First-principles data

solid Cu(thd)2, molecular solid crystallizing in P21/c, primitive cell containing 2 formula units by r²SCAN-D4//rev-vdW-DF2 (remark: the same calculation in rev-vdW-DF2 missed its lab check on differences between like compounds; melting and decomposition are ignored; this method overstates metal-organics' vapor pressures, on average over tenfold; a very soft mode may overstate the entropy and pressure) → common logarithm of the equilibrium vapor pressure in Pa at 125 °C 1.7, common logarithm of the equilibrium vapor pressure in Pa at 175 °C 3.6, common logarithm of the equilibrium vapor pressure in Pa at 225 °C 5.1
solid Zn4(C5H9O)4(Et)4 (C5H9O has SMILES [O-]CC1CCC1), molecular solid crystallizing in I41/a, primitive cell containing 2 formula units by r²SCAN-D4//rev-vdW-DF2 (remark: the same calculation in rev-vdW-DF2 missed its lab check on differences between like compounds; melting and decomposition are ignored; this method overstates metal-organics' vapor pressures, on average over tenfold) → common logarithm of the equilibrium vapor pressure in Pa at 25 °C -8.0, common logarithm of the equilibrium vapor pressure in Pa at 175 °C 2.0, common logarithm of the equilibrium vapor pressure in Pa at 225 °C 4.0, common logarithm of the equilibrium vapor pressure in Pa at 275 °C 5.6, T_sub(P_vap = 1 Torr) 451 K
solid B3S3Br3 (SMILES BrB1SB(Br)SB(Br)S1), molecular solid crystallizing in P21/c, primitive cell containing 4 formula units by rev-vdW-DF2 (remark: this method missed its lab check on differences between like compounds; melting and decomposition are ignored; this functional's sublimation energies depend on the pseudopotentials) → common logarithm of the equilibrium vapor pressure in Pa at 25 °C -1.2, common logarithm of the equilibrium vapor pressure in Pa at 50 °C 0.0, common logarithm of the equilibrium vapor pressure in Pa at 100 °C 2.0, common logarithm of the equilibrium vapor pressure in Pa at 150 °C 3.5, T_sub(P_vap = 1 Torr) 377 K
solid Ga2(C5H9O2)2(C4H9)4 (C5H9O2 has SMILES [O-]CC1CCCO1, C4H9 has SMILES [CH2-]C(C)C), hypothetical molecular solid isotypic with the aluminum analogue, P-1, Z(primitive) = 1 by PBE0-D4//rev-vdW-DF2 (remark: the same calculation in rev-vdW-DF2 missed its lab check on differences between like compounds; melting and decomposition are ignored; this method overstates metal-organics' vapor pressures, on average over tenfold) → common logarithm of the equilibrium vapor pressure in Pa at 25 °C -3.9, common logarithm of the equilibrium vapor pressure in Pa at 150 °C 3.4, common logarithm of the equilibrium vapor pressure in Pa at 200 °C 5.2, common logarithm of the equilibrium vapor pressure in Pa at 250 °C 6.6, T_sub(P_vap = 1 Torr) 395 K
solid Mg(C6H8B)2 (C6H8B has SMILES CB1C=C[CH-]C=C1), molecular solid crystallizing in P21/c, primitive cell containing 2 formula units by r²SCAN-D4//rev-vdW-DF2 (remark: the same calculation in rev-vdW-DF2 missed its lab check on differences between like compounds; melting and decomposition are ignored; this method overstates metal-organics' vapor pressures, on average over tenfold; a very soft mode may overstate the entropy and pressure) → common logarithm of the equilibrium vapor pressure in Pa at 25 °C 2.2, common logarithm of the equilibrium vapor pressure in Pa at 75 °C 4.2, common logarithm of the equilibrium vapor pressure in Pa at 125 °C 5.7, T_sub(P_vap = 1 Torr) 296 K
solid In2(C4H7O3)2(Me)4 (C4H7O3 has SMILES COC(=O)C(C)[O-]), molecular crystal, space group P21 by r²SCAN+rVV10//rev-vdW-DF2 (remark: the same calculation in rev-vdW-DF2 missed its lab check on differences between like compounds; melting and decomposition are ignored) → common logarithm of the equilibrium vapor pressure in Pa at 25 °C -4.3, common logarithm of the equilibrium vapor pressure in Pa at 50 °C -2.4, common logarithm of the equilibrium vapor pressure in Pa at 100 °C 0.7, common logarithm of the equilibrium vapor pressure in Pa at 150 °C 2.9, T_sub(P_vap = 1 Torr) 404 K
solid Mo(dmamp)2(NtBu)2, hypothetical molecular crystal built by substitution into the W analogue's structure, P-1, 2 f.u. per primitive cell by PBE0-D4//rev-vdW-DF2 (remark: the same calculation in rev-vdW-DF2 missed its lab check on differences between like compounds; melting and decomposition are ignored; this method overstates metal-organics' vapor pressures, on average over tenfold) → common logarithm of the equilibrium vapor pressure in Pa at 25 °C 0.5, common logarithm of the equilibrium vapor pressure in Pa at 100 °C 4.1, common logarithm of the equilibrium vapor pressure in Pa at 150 °C 5.7, common logarithm of the equilibrium vapor pressure in Pa at 200 °C 7.0, T_sub(P_vap = 1 Torr) 328 K
solid Ag(C8H23Si3)(C11H20N2) (C8H23Si3 has SMILES CC[Si-]([Si](C)(C)C)[Si](C)(C)C, C11H20N2 has SMILES CC(C)(C)n1[c-][n+](C(C)(C)C)cc1), molecular solid crystallizing in P-1, primitive cell containing 2 formula units by r²SCAN+rVV10//rev-vdW-DF2 (remark: the same calculation in rev-vdW-DF2 missed its lab check on differences between like compounds; melting and decomposition are ignored; a very soft mode may overstate the entropy and pressure) → common logarithm of the equilibrium vapor pressure in Pa at 150 °C 0.5, common logarithm of the equilibrium vapor pressure in Pa at 200 °C 2.5, common logarithm of the equilibrium vapor pressure in Pa at 250 °C 4.1
solid C12H24B2O4 (SMILES CC1(C)OB(B2OC(C)(C)C(C)(C)O2)OC1(C)C), molecular crystal, SG P21/c, 2 f.u./primitive cell, disordered structure treated as ordered by rev-vdW-DF2 (remark: this method missed its lab check on differences between like compounds; melting and decomposition are ignored; a very soft mode may overstate the entropy and pressure; this functional's sublimation energies depend on the pseudopotentials) → common logarithm of the equilibrium vapor pressure in Pa at 25 °C -2.6, common logarithm of the equilibrium vapor pressure in Pa at 75 °C 0.1, common logarithm of the equilibrium vapor pressure in Pa at 125 °C 2.1, common logarithm of the equilibrium vapor pressure in Pa at 175 °C 3.7, T_sub(P_vap = 1 Torr) 398 K
solid Ti(C6H10NO2)2(OtBu)2 (C6H10NO2 has SMILES CC([O-])=CC(=O)N(C)C), molecular solid crystallizing in C2/c, primitive cell containing 2 formula units by rev-vdW-DF2 (remark: this method missed its lab check on differences between like compounds; melting and decomposition are ignored; this method overstates metal-organics' vapor pressures, on average over tenfold; this functional's sublimation energies depend on the pseudopotentials) → common logarithm of the equilibrium vapor pressure in Pa at 25 °C -5.8, common logarithm of the equilibrium vapor pressure in Pa at 100 °C -0.6, common logarithm of the equilibrium vapor pressure in Pa at 150 °C 1.9, common logarithm of the equilibrium vapor pressure in Pa at 200 °C 3.8, T_sub(P_vap = 1 Torr) 429 K
solid Fe(C5H3BrI)(C5H5) (C5H3BrI has SMILES Brc1c[cH-]cc1I), crystal type: molecular, space group: P212121, formula units per primitive cell: 4 by PBE0-D4//rev-vdW-DF2 (remark: the same calculation in rev-vdW-DF2 missed its lab check on differences between like compounds; melting and decomposition are ignored; this method overstates metal-organics' vapor pressures, on average over tenfold) → common logarithm of the equilibrium vapor pressure in Pa at 25 °C 0.0, common logarithm of the equilibrium vapor pressure in Pa at 50 °C 1.2, common logarithm of the equilibrium vapor pressure in Pa at 100 °C 3.1, common logarithm of the equilibrium vapor pressure in Pa at 150 °C 4.6, T_sub(P_vap = 1 Torr) 345 K
solid Co(hfac)2(H2O)2, molecular crystal, space group C2/c, 2 formula units per primitive cell by r²SCAN-D4//rev-vdW-DF2 (remark: the same calculation in rev-vdW-DF2 missed its lab check on differences between like compounds; melting and decomposition are ignored; this method overstates metal-organics' vapor pressures, on average over tenfold; the crystal has an imaginary mode; a very soft mode may overstate the entropy and pressure) → common logarithm of the equilibrium vapor pressure in Pa at 25 °C -8.9, common logarithm of the equilibrium vapor pressure in Pa at 125 °C -1.4, common logarithm of the equilibrium vapor pressure in Pa at 175 °C 1.1, common logarithm of the equilibrium vapor pressure in Pa at 225 °C 3.0, T_sub(P_vap = 1 Torr) 474 K
solid Ce2(OtBu)8, molecular solid crystallizing in P21/c, primitive cell containing 2 formula units by PBE0-D4//rev-vdW-DF2 (remark: the same calculation in rev-vdW-DF2 missed its lab check on differences between like compounds; melting and decomposition are ignored; this method overstates metal-organics' vapor pressures, on average over tenfold; a very soft mode may overstate the entropy and pressure) → common logarithm of the equilibrium vapor pressure in Pa at 25 °C -0.1, common logarithm of the equilibrium vapor pressure in Pa at 50 °C 1.7, common logarithm of the equilibrium vapor pressure in Pa at 100 °C 4.6, common logarithm of the equilibrium vapor pressure in Pa at 150 °C 6.7, T_sub(P_vap = 1 Torr) 329 K
solid Cr(C8H10O2)(CO)3 (C8H10O2 has SMILES COc1cccc(OC)c1), molecular crystal, orthorhombic, sp. gr. Pnma, 8 f.u. per unit cell by rev-vdW-DF2 (remark: this method missed its lab check on differences between like compounds; melting and decomposition are ignored; this method overstates metal-organics' vapor pressures, on average over tenfold; the volume may be wrong, to judge by measurements; this functional's sublimation energies depend on the pseudopotentials) → common logarithm of the equilibrium vapor pressure in Pa at 25 °C -3.8, common logarithm of the equilibrium vapor pressure in Pa at 100 °C 0.3, common logarithm of the equilibrium vapor pressure in Pa at 150 °C 2.2, common logarithm of the equilibrium vapor pressure in Pa at 200 °C 3.8, T_sub(P_vap = 1 Torr) 420 K
solid C15H39N4SbSi3 (SMILES C[Si](C)(C)[N]1CCN2CC[N]([Si](C)(C)C)[Sb]1[N]([Si](C)(C)C)CC2), molecular crystal, space group R-3, 2 formula units per primitive cell by rev-vdW-DF2 (remark: this method missed its lab check on differences between like compounds; melting and decomposition are ignored; this functional's sublimation energies depend on the pseudopotentials) → common logarithm of the equilibrium vapor pressure in Pa at 25 °C -4.9, common logarithm of the equilibrium vapor pressure in Pa at 100 °C -0.3, common logarithm of the equilibrium vapor pressure in Pa at 150 °C 1.9, common logarithm of the equilibrium vapor pressure in Pa at 200 °C 3.6, T_sub(P_vap = 1 Torr) 429 K
solid Hg(S2CNMe2)2, molecular solid crystallizing in C2/c, primitive cell containing 2 formula units by PBE0-D4//rev-vdW-DF2 (remark: the same calculation in rev-vdW-DF2 missed its lab check on differences between like compounds; melting and decomposition are ignored; this method overstates metal-organics' vapor pressures, on average over tenfold; the molecule's bonding changes as it leaves the crystal; a very soft mode may overstate the entropy and pressure) → common logarithm of the equilibrium vapor pressure in Pa at 25 °C -8.1, common logarithm of the equilibrium vapor pressure in Pa at 175 °C 0.8, common logarithm of the equilibrium vapor pressure in Pa at 225 °C 2.6, common logarithm of the equilibrium vapor pressure in Pa at 275 °C 4.0, T_sub(P_vap = 1 Torr) 484 K